Simulation summary

According to PBEsol, Co2N in Pnnm (+1.8% shear strain between [001] and [100]) has a N(E) within ~0.2 eV of E_F of 0.876 states/eV per atom, an E_strain of 1.040 meV/atom and a shear stress of 2.107 GPa.
At the mBEEF level, PdGaO₂ in R3̄m shows a N(E) within ~0.2 eV of E_F of 0.109 states/eV per atom.
According to mBEEF, TiFeNiAl in F-43m (+1.5% biaxial strain in the (001) plane) has a N(E) within ~0.2 eV of E_F of 0.357 states/eV per atom, an average v_F of 3.569 10⁵ m/s, a spin polarisation of the electronic states near the Fermi level of 90.11 %, a highest spin moment of any atom of 1.150 μB, an E_strain of 3.639 meV/atom and an average of the two in-plane principal stresses (tension taken as positive) of 3.936 GPa.
According to r²SCAN, CrO in P4₂/mmc (remark: not the ground state) has a N(E) within ~0.2 eV of E_F of 0.274 states/eV per atom, an average v_F of 4.831 10⁵ m/s, a spin polarisation of the electronic states near the Fermi level of -33.22 % and a highest spin moment of any atom of 3.227 μB.
At the PBEsol level, In₄SbN₃ in Pm3̄m shows a N(E) within ~0.2 eV of E_F of 0.451 states/eV per atom.
According to PBEsol, WMoCo₂ in Cmmm (fixed TaMoCo₂ cell) has a N(E) within ~0.2 eV of E_F of 0.755 states/eV per atom, an average v_F of 3.947 10⁵ m/s, a highest spin moment of any atom of 0.000 μB, a free-carrier plasma energy averaged over all directions of 6.147 eV and a direction-averaged ρλ of 7.716 10⁻¹⁶ Ω m².
At the TPSS level, VSe in P6₃/mmc (remark: not the ground state) shows a N(E) within ~0.2 eV of E_F of 0.565 states/eV per atom, an average v_F of 2.727 10⁵ m/s, a spin polarisation of the electronic states near the Fermi level of 32.53 % and a highest spin moment of any atom of 2.398 μB.
According to LDA, Mg2PdH4 in I4/mmm has a N(E) within ~0.2 eV of E_F of 0.129 states/eV per atom.
According to HISS, CaCuSn in P4/nmm has a N(E) within ~0.2 eV of E_F of 0.416 states/eV per atom.
According to r²SCAN, V3Ni in Pm-3n has a N(E) within ~0.2 eV of E_F of 1.388 states/eV per atom.
According to HSE06, TaNb₂Cr₂Mo in Cmmm (-1.2% (010) biaxial strain) has a N(E) within ~0.2 eV of E_F of 0.572 states/eV per atom, an E_strain of 6.244 meV/atom and an average of the two in-plane principal stresses (tension taken as positive) of -5.654 GPa.
At the MS2 level, RuSi in P4/nmm shows a N(E) within ~0.2 eV of E_F of 0.460 states/eV per atom and an average v_F of 3.775 10⁵ m/s.